Simulation summary

DFT (PBE) gives the (100) face of HfSi4C5 [I-4, #82] (7.1 Å thick) (remark: doubtful: it includes the strain energy of another functional's geometry) a γ_surf of 3.33 J/m².
revPBE predicts that the (001) face of NaCl-type BiLu (12.4 Å thick) (remark: doubtful: it includes the strain energy of another functional's geometry) has a γ_surf of 0.42 J/m².
PET-OMat-S (machine-learned potential) predicts that the (110) face of zinc-blende CoN (4.5 Å thick) has a γ_surf of 1.21 J/m².
DFT (PBE) predicts that the (100) face of PdPtGe2 [Pmn2_1, #31] (3.7 Å thick) has a γ_surf of 0.76 J/m².
r2SCAN meta-GGA gives the (0001) surface of BaPb3 [R-3m] (22.6 Å film) (remark: doubtful: it includes the strain energy of another functional's geometry) a γ_surf of 0.38 J/m².
SCAN predicts that the (11-20) surface of ScInO3 [R3c] (10.7 Å film) (remark: doubtful: it includes the strain energy of another functional's geometry) has a γ_surf of 1.54 J/m².
PET-OMat-S (machine-learned potential) gives the (010) face of Al6P4SbAs [Cm, #8] (17.9 Å thick) a γ_surf of 0.88 J/m².
DFT (PBE) predicts that the (100) surface of FeSbAs [Pmn21] (7.5 Å film) (remark: doubtful) has a γ_surf of 1.12 J/m².